crystal	space group	system	method	remark	substitution energy [eV]
TaMoN	No. 129	silver substituting for tantalum, on 1 of 8 sublattice sites	PET-OMat-S (machine-learned potential)	-	4.18
Pd2Al	No. 62	manganese substituting for aluminum, on 1 of 8 sublattice sites	HSE	doubtful: it includes the strain energy of another functional's geometry	1.32
pentamagnesium digallide (Mg5Ga2)	No. 15	zinc substituting for gallium, on 1 of 8 sublattice sites	r²SCAN	-	0.37
Ta2RuCo5	No. 65	palladium substituting for ruthenium, on 1 of 4 sublattice sites	r²SCAN	-	-0.11
Ge8SSe5Te2	No. 6	bismuth substituting for tellurium (site 2 of 2), on 1 of 4 sublattice sites	r2SCAN+rVV10	-	1.46
Sr2YAg2	No. 127	indium substituting for silver, on 1 of 12 sublattice sites	r²SCAN	-	-0.50
Ag2SiS3	No. 36	iron substituting for silicon, on 1 of 6 sublattice sites	HSE	doubtful: it includes the strain energy of another functional's geometry	1.60
Ba2SeTe	No. 59	sulfur substituting for selenium, on 1 of 8 sublattice sites	HSE	doubtful: it includes the strain energy of another functional's geometry	0.07
BaAu2InBi	No. 119	gallium substituting for indium, on 1 of 5 sublattice sites	PET-MAD-S 1.6 (machine-learned potential)	-	0.31
NaAlPb2O6	No. 146	palladium substituting for sodium, on 1 of 4 sublattice sites	r²SCAN	-	3.34
Sr2CuO3	Immm	La substituting for Sr, 1 in 10	OFR2	doubtful: it includes the strain energy of another functional's geometry	-1.70
ZrNbCo4	No. 216	tantalum substituting for zirconium, on 1 of 4 sublattice sites	GGA-PBEsol	-	0.18
SbS2	-	bismuth substituting for sulfur (next to 1 Sb) in a sheet, on 1 of 20 sublattice sites	r2SCAN+D4	-	1.77
MoSi2-type Ti2Pd	No. 139	lutetium substituting for titanium, on 1 of 18 sublattice sites	GGA-PBEsol	-	0.58
Al4NP3	No. 160	antimony substituting for phosphorus (site 3 of 3), on 1 of 12 sublattice sites	r²SCAN	-	2.24
Ru6CoAg	No. 123	gold substituting for silver, on 1 of 4 sublattice sites	HSE	-	-0.90